Calculated properties

Zn₂AuCa₂As₃ [P6₃/mmc], P_As (3-fold site), 1/18 substitution by GGA-PBEsol -> substitution energy -0.3 eV
(111) L12 Pt₃Cr surface, 6.7 Å slab by GGA-PBEsol -> mean distance to the nearest neighbour 2.687 Å, distance between the film's outermost nuclei 4.423 Å, shortest distance between two atoms 2.672 Å
SrLi₂SiO₄ [I4̄2m], neutral V_Li, supercell of 32 atoms by r2SCAN-L -> net spin moment of the cell 1 μB, largest spin moment on one atom 0.103 μB
Ga₉Ir₂Y₃ [C2/m], neutral Oᵢ, supercell of 28 atoms by r²SCAN -> largest shift of a host atom 0.301 Å
(110) Zn₂NiFe surface [P4/mmm], 7.4 Å slab by HSE (remark: doubtful: it includes the strain energy of another functional's geometry) -> surface energy 1.6 J/m2
(110) VW₂Ta₂C₅ surface [I4/mmm], 6.5 Å slab by r²SCAN -> surface energy 1.4 J/m2
SnVHf₁₀Sb₄ [C2], Bi_Sb, 1/8 substitution by HSE -> substitution energy 1.0 eV
Ga₃InP₃As [R3m], Sb_As, 1/4 substitution by MACE-MPA-0 (machine-learned potential) -> substitution energy 0.9 eV
ZrCd [P4/nmm], (110) surface, 6.5 Å film by v2-sregTM -> work function 3.8 eV
CdIn4As4Se [R3m], S substituting for As (site 1 of 4), 1 in 16 by r2SCAN+rVV10 (remark: doubtful) -> substitution energy -0.3 eV
(112̄0) Mo₂NbTiN₄ surface [P6̄m2], 5.7 Å slab by BEEF-vdW (remark: doubtful: it includes the strain energy of another functional's geometry) -> surface energy 2.4 J/m2
Gd₂O₃ [Ia3̄], Rh_Gd (site 1 of 2), 1/16 substitution by HSE -> computed widest gap near the Fermi level 3.829 eV, computed gap between filled and empty levels 3.829 eV, net spin moment of the cell 105 μB, largest spin moment on one atom 6.925 μB [measured: undoped Gd2O3 (bixbyite, Ia-3): band gap 5.3 eV]
Pt₇CaBa₂B₂ [C2/m], neutral V_B, vs. pure elements, 36 atoms/cell by PET-MAD-S 1.6 (machine-learned potential) -> formation energy 1.2 eV
MnTe₂S₆ [C2/m] by rVV10 -> bulk modulus 33 GPa
InAuPd₂Sc₄ [R3̄m], Co_Pd, 1/8 substitution by GGA-PBEsol -> substitution energy 1.3 eV
(110) GaCaI₃ surface [C2/m], 19.4 Å slab by HSEsol -> computed smallest direct gap 3.704 eV
Bi₃RuMnP [Pm] by vdW-DF-cx (remark: not the ground state) -> density of states within about 0.4 eV of the Fermi level 0.662 states/eV per atom, spin polarisation near the Fermi level -16.50 %, largest spin moment on one atom 3.567 μB
Mg3V2O8 [Cmce], Fe substituting for Mg (site 2 of 2), 1 in 6 by PBEsol+DMFT -> largest lasting moment of a d shell in the paramagnet 3.742 μB, largest instantaneous moment of a d shell 3.790 μB
(112̄0) Al₂CuRu₃ surface [P3̄m1], 8.4 Å slab by HISS -> computed band gap 0.0 eV
NiMg₈B₃₁ [Cm] by r²SCAN -> computed gap between filled and empty levels 0.000 eV
ZnHg₂CdTe₄ [P4̄2m] by r2SCAN+D3(BJ)-ATM -> computed widest gap near the Fermi level 0.422 eV, computed gap between filled and empty levels 0.422 eV
La₆GeTe₅ [C2/m] by GGA-PBEsol -> density of states within about 0.4 eV of the Fermi level 0.563 states/eV per atom, shear modulus (Hill average) 29.51 GPa, Young's modulus (Hill average) 76.15 GPa, Poisson's ratio (Hill average) 0.290, longitudinal speed of sound in a polycrystal 3.879 km/s, transverse speed of sound in a polycrystal 2.110 km/s
As₂S₂Se [P2₁/c] by r2SCAN+D3(BJ) -> volume 24 Å³/atom
(311) Bi₃Ba surface [Pm3̄m], 7.6 Å slab by HSE12s -> computed band gap 0.0 eV
Ti2Te3 [C2/m], (100) surface, 6.0 Å film by r²SCAN -> surface energy 0.1 J/m2
Sr₆GeO₈ [Fm3̄m] by GGA-PBEsol -> bulk modulus 96 GPa
FeNaFr₂Cl₆ [Fm3̄m], neutral Feᵢ, supercell of 30 atoms by r2SCAN+rVV10 -> net spin moment of the cell 17 μB, largest spin moment on one atom 3.899 μB
(010) InCd₂CuSe₄ surface [Cm], 10.5 Å slab by HISS -> ionization potential 5.9 eV
NiMo₄Ta₅ [P4/mmm] by EAM (force field) -> bulk modulus 202 GPa
SnPt₂Y, (10-10) film, with a thickness of about 12 Å by optPBE-vdW -> computed band gap 0.0 eV
kesterite SnZnCu₂S₄, Ta_Zn, 1/5 substitution by r²SCAN -> lattice constant a 5.417 Å, lattice constant c 11.02 Å, mean distance from the doped site to its 4 nearest neighbours 2.316 Å, change in volume per atom 1.953 %
NbTi₄HfN₆ [P4mm], neutral Ti_Nb, vs. pure elements, 48 atoms/cell by GGA-PBEsol (remark: doubtful) -> formation energy -1.5 eV